Calculated properties

r2SCAN gives a two-dimensional (2D) nanosheet of BaGeO<sub>2</sub> (in the unit cell of PbGeO<sub>2</sub>) a hole mass (harmonic mean over directions) of 1.916 m_e.

PBE gives LiPd<sub>2</sub>Cu [No. 225] (in the unit cell of LiPd<sub>2</sub>Ge) a mean distance to the nearest neighbour of 2.632 Å and a mean distance from the Cu site to its 8 nearest neighbours of 2.632 Å.